Computed values

* an O vacancy with added H and F near the interface of orthorhombic Hf0.5Zr0.5O2(100) on amorphous SiO2, 0.7 Å into the orthorhombic Hf0.5Zr0.5O2 from interface 1: HSE06 (remark: one site in one model; this method missed its lab check) one third of the trace of the 91Zr hyperfine tensor A, atom with the most spin, charge state -1 -1.5 MHz
* oxidation of the SiGe model compound GeH(SiH₃)₂–H at the Ge–H bond with HO₂⁻ in aqueous solution, oxidation in a single elementary step, 1 molar etchant, 3 more waters included explicitly: ωB97M-V/SMD//B3LYP-D4 (remark: this method missed its lab check; probably too high, as this functional overestimates saddles with a long O-O bond; ωB97M-V's barriers for Ge and SiGe are far above those from measured etch rates) gas-phase electronic energy component of the Gibbs free energy of activation at 25 °C 57.4 kJ/mol, continuum solvation correction ΔΔG_solv to the free-energy barrier at 25 °C 28.4 kJ/mol, ΔZPE term of the free-energy barrier ΔG‡ at 25 °C -3.2 kJ/mol, ΔH_therm contribution to ΔG‡(25 °C) 2.4 kJ/mol, −TΔS contribution to ΔG‡ at 25 °C 46.4 kJ/mol
* amorphous In-Ga oxide (In:Ga = 2:1), In atom (bonded to 5 O; 3.65 Å from the defect) at interstitial H (charge -1; as a hydroxyl; nearest metals In at 2.8 Å, In at 2.9 Å, Ga at 2.9 Å, In at 3.0 Å and In at 3.1 Å): r²SCAN (remark: such values missed their lab check, which had only other elements; a learned potential made the glass; metals trap two of the electrons, and in HSE06 such forms are almost never as stable as charge +1; includes a lasting rearrangement of the glass) ¹¹⁵In quadrupolar coupling constant C_Q 259 MHz, electric field gradient asymmetry parameter 0.87
* Be-doped GaSb (F-43m, 6.25% of Ga sites substituted, 1.1×10²¹ cm⁻³), neutral dopants in a periodic supercell, lattice constants fixed at the undoped r2SCAN+rVV10 values, without SOC: HSE06 on r2SCAN geometries (remark: not checked against measurements) VBM position above E_F 0.384 eV, energy difference between the conduction band edge and the Fermi level (E_c − E_F) 1.269 eV
* amorphous InGaZnO4 (cooled at 270 K/ps), O atom (neighbours Ga at 1.85 Å (which has 4 O), In at 2.11 Å (5 O), In at 2.13 Å (5 O); 2.42 Å from the defect) at an O vacancy (charge +2; the missing O was bonded to 1 In, 1 Ga and 2 Zn; nearest metals Ga at 2.2 Å, In at 2.4 Å, Zn at 2.7 Å, Zn at 2.9 Å and Ga at 3.3 Å), 1 eV broadening, energy scale calibrated to ZnO's measured peak: LAK with a full core hole on r2SCAN geometries (remark: such values missed their lab check; a learned potential made the glass) E_onset (O K-edge, σ = 0.25 Mb) 531.45 eV, centre of gravity of the oxygen K-edge X-ray absorption spectrum over 528–548 eV 538.15 eV, position of the 1st of 3 absorption peaks at the O K edge 532.4 eV, hν at the 2nd of 3 O K-edge absorption maxima 534.0 eV, E_peak (O K-edge absorption, peak 3 of 3) 538.8 eV
* InF₃(011̄2) surface, reaction In* + 3 F* + DME(g) → In vacancy + InF3(DME)(g) (DME = 1,2-dimethoxyethane) at a top In atom (originally bonded to 6 F), 1.17 nm^2 surface supercell: r2SCAN+rVV10 (remark: not checked against measurements) energy of the overall reaction per atom removed 3.28 eV
* ordered Hf₀.₅Zr₀.₅O₂ [Pc], strontium dopant on a hafnium site, polar orthorhombic phase, Hf and Zr in alternate (001) planes, charge 0, atom: Hf with 8 O at 1.99 to 2.58 Å, 3.7 Å from the defect: r2SCAN ΔSCF (remark: such values missed their lab check, which had only other elements; the frozen core may make Hf's shifts 10 to 20% too large) E_B(Hf 4f) − E_B(Hf 4f, perfect crystal) 0.14 eV, initial-state component of the hafnium 4f XPS chemical shift, referenced to the defect-free host 0.14 eV, core-hole screening component of the hafnium 4f XPS chemical shift vs. the defect-free crystal 0.00 eV
* GaAlAs₂ (space group P-4m2) in which Zn replaces 3.12% of the Ga atoms (3.4×10²⁰ cm⁻³), ordered alloy supercell, periodic charge-neutral doping, pristine r2SCAN lattice constants, SOC not included: LAK on r2SCAN geometries (remark: not checked against measurements) root-mean-square matrix element for hole scattering by dopants, multiplied by the cell volume, at wavevector transfer 0.48 Å⁻¹ and 0.17 eV from the band edge 49 eV Å³
* product-side complex on the gas-phase ligand-exchange pathway from Nb(CH₃)₃Cl₂ + Zn(C₂H₅)₂ to Nb(C₂H₅)(CH₃)₃Cl + Zn(C₂H₅)Cl, in the singlet electronic state: ωB97X-D3(BJ) ΔS with respect to the free reactants at 298 K and 1 bar -207.7 J/(mol K), d(Nb–C) of the additional bond between the reactants 2.63 angstrom, Nb-C Mayer bond order (extra bond between the reactants) 0.18, d(Nb–H) of the additional bond between the reactants 2.21 angstrom, Nb-H Mayer bond order (extra bond between the reactants) 0.16, d(Cl–Zn) of the additional bond between the reactants 2.32 angstrom
* amorphous indium-zinc oxide (5:1 In:Zn), O atom (bonded to 3 In at 2.04 to 2.14 Å), sample 5, generated by quenching, no defect introduced: r2SCAN with semicore states (remark: such values missed their lab check; a learned potential made the glass) ¹⁷O quadrupolar coupling constant C_Q 4.45 MHz
* Ir(111) with one fcc-bound O atom per four top-layer Ir atoms (2×2 periodicity), C atom (in C7H9Ru; bonded to 3 H and C) of the adsorbed product of the step Ru(EtCp)2 → Ru(EtCp)* + EtCp*, adsorption density 0.98 nm⁻²: r2SCAN+rVV10 (remark: the product may have lower forms) internuclear distance of the carbon-hydrogen bond 1.09 angstrom, carbon–carbon bond length 1.52 angstrom, vertical distance above the highest heavy atom of the adsorbate-free surface 2.8 angstrom
* O-vacancy–H complex near the interface of SiO₂ on the basal polar faces of 4H-SiC, depth 2.6 Å from interface 1 into amorphous SiO₂, 4H-SiC Si face (0001): HISS (remark: one site in one model; the passivant doesn't stay bonded at the defect; not checked against measurements) H binding energy at fixed charge state q = 0 (free-atom reference, positive = bound) 2.44 eV, binding energy with respect to free atomic hydrogen (positive when bound) for E_F at the valence band edge of 4H-SiC 2.20 eV, binding energy with respect to free atomic hydrogen for a mid-gap Fermi level in 4H-SiC (positive means favourable) 2.44 eV, E_bind(H) (isolated-atom reference, exothermic positive, E_F = E_CBM of 4H-SiC) 3.09 eV
* hydrolysis of the Si–N linkage of the SiF₂-NH moiety in a ring-shaped silicon nitride model cluster, SiF₂NH(SiH₂NH)₃, in water with H₃O⁺ acting as the acid, 3 added explicit waters, c(etchant) = 1 mol/L, along the associative path: LC-ωPBE-D3(BJ)/SMD//B3LYP-D4 (remark: this method missed its lab check; ωB97M-V's Si-N barriers are far below those from measured etch rates) activation free energy at 25 °C (largest rise from the reactants or any earlier minimum) 53.7 kJ/mol, log10 of the pseudo-first-order Eyring rate constant per bond in s⁻¹ at 25 °C and 1 mol/L etchant 3.4
* gas-phase ligand-exchange reaction Co(CH₂CHCH₂)(CO)₃ + AlI₃ → CoI(CO)₃ + Al(CH₂CHCH₂)I₂: collision-limit rate theory on ωB97M-V//ωB97X-D3(BJ) (remark: not checked against measurements; no saddle was found, and the real rate may be far lower; needs a change of spin, so may be far slower; another path, which needs no crossing of spins, may set the rate) base-10 logarithm of an upper bound to the triplet-path bimolecular rate constant in cm³ molecule⁻¹ s⁻¹ at 100 °C in the high-pressure limit -9.7, base-10 logarithm of an upper bound to the triplet-path bimolecular rate constant in cm³ molecule⁻¹ s⁻¹ at 200 °C in the high-pressure limit -9.7, base-10 logarithm of an upper bound to the triplet-path bimolecular rate constant in cm³ molecule⁻¹ s⁻¹ at 300 °C in the high-pressure limit -9.6, base-10 logarithm of an upper bound to the triplet-path bimolecular rate constant in cm³ molecule⁻¹ s⁻¹ at 400 °C in the high-pressure limit -9.6
* unsupported (0001)-oriented slab of 4 cation layers from the P-3m1 hexagonal polymorph of La₂O₃, orientation referred to a 3.9 Å × 3.9 Å × 6.1 Å cell, in-plane strain ε_xx = ε_yy = -2%, uncovered faces: r2SCAN+rVV10 (remark: not checked against measurements) average Bader charge per cation in cation layer 1 from each surface, both sides averaged 2.07 e, average Bader charge per cation in cation layer 2 from each surface, both sides averaged 2.07 e
* the transition state of the gas-phase silylation MoOF4 + Si2Cl6 → MoO(SiCl3)F3 + SiCl3F, singlet path: ωB97X-D3(BJ) bond-forming Si···F distance 1.69 angstrom, Mayer bond order between the bond-forming Si and F atoms 0.76
* In-Ga-Zn oxide (amorphous, 3:2:1 metal atomic ratio), Zn atom (bonded to 3 O; to 4 O without the defect; 2.51 Å from the defect) at an O vacancy (charge 0; the missing O was bonded to 1 In, 1 Ga and 2 Zn; nearest metals Ga at 1.7 Å, Zn at 2.0 Å, In at 2.4 Å, Zn at 2.5 Å and Ga at 3.2 Å): r²SCAN (remark: such values missed their lab check; a learned potential made the glass) nuclear quadrupole coupling constant C_Q of ⁶⁷Zn 52.4 MHz, electric field gradient asymmetry parameter 0.22
* Si(110), with one H on each top Si atom, etch step (*Si)Si(OH)3 + HF(g) → *SiH + SiF(OH)3(g) (HF breaking the last Si-Si back bond; once the site has reacted with 2 H2O), 1.25 nm² cell: r2SCAN+rVV10 (remark: its k-points omit Γ, so the gap may be too wide) energy of the highest occupied state of the initial slab, referenced to vacuum -5.21 eV, E_LUMO − E_vac of the slab before reaction -3.14 eV
* TaN(001)/m-HfO₂(001)/TaN(001) stack, Ta atom (bonded to 5 N at 2.06 to 2.38 Å; 2.1 Å from the defect's centre; in the electrode's outer plane) at an O vacancy (1.9 Å into the monoclinic HfO2(001) from the electrode's outer plane) in a stack: LAK ΔSCF on r2SCAN geometries (remark: atoms' shifts narrowly missed their lab check; one small model of the interface; the stack has a lower, rebuilt form; atoms move off their sites) Ta 4f BE shift vs. TaF₅(g) (solid from E_F, gas from E_vac) -11.86 eV, Ta 4f XPS chemical shift from the mean line of the electrode interior in the defect-free stack 0.01 eV
* GaN (gallium nitride), beryllium dopant on a gallium site next to an indium dopant on a gallium site, charge 0, spin 1/2, about C1 symmetry, nucleus: N with 3 Ga at 1.94 Å, with the most spin: HSE06 ¹⁴N isotropic hyperfine coupling constant 30.7 MHz, ¹⁴N anisotropic hyperfine constant b (A∥ = a + 2b) 36.6 MHz, ¹⁴N NQCC 4.51 MHz, asymmetry parameter η 0.01, integrated spin magnetization in the atom's Voronoi volume 0.799 electrons, spin-up minus spin-down s occupation in the atom's PAW sphere 0.021 electrons
* Al(CH₃)₂ adsorbed at Al/Ni-terminated NiAl(110) with 3.0 nm⁻² of pre-adsorbed Me-amd, 1.64 nm² cell, Me-amd: N,N'-dimethylacetamidinate: rev-vdW-DF2 (remark: this method missed its lab check on clean surfaces; the clean surface's cell may differ in width) shift in adsorption energy vs. the clean surface (positive if weaker) 0.43 eV
* hydroxylated monoclinic ZrO2(-111), with 4.5 bridging OH per nm², C atom (bonded to 3 H and C) of intact adsorbed Pt(MeCp)Me3, coverage 0.75 per nm²: r2SCAN ΔSCF on r2SCAN+rVV10 geometries (remark: its lab check passed, but had no case like this) C 1s core-level binding energy (CLBE, from the surface's pre-adsorption vacuum level, aligned to one measured peak) 289.95 eV
* Si₃N₄ on (001)-oriented Si, N atom (bonded to 2 Si at 1.62 to 1.68 Å with an angle of 132°; 4.0 Å from the defect's centre; 0.4 Å into the amorphous Si3N4 from the interface) at a Si vacancy (charge 0; 2.5 Å into the Si from the interface) in a stack: PBEsol ΔSCF on HSE06 geometries (remark: atoms' shifts narrowly missed their lab check; one small model of the interface; atoms move off their sites) N 1s BE shift vs. the same atom without the defect 0.52 eV, N 1s initial-state shift referenced to the same atom without the defect 0.64 eV, final-state contribution to the N 1s core-level shift relative to the same atom without the defect -0.12 eV
* PH3 adsorbed on bare InAs(110), coverage 0.64 per nm², intact: r2SCAN+rVV10 min. d(P–In), adsorbate P to surface In 2.76 angstrom, maximum adsorption-induced P–H bond length change -0.010 angstrom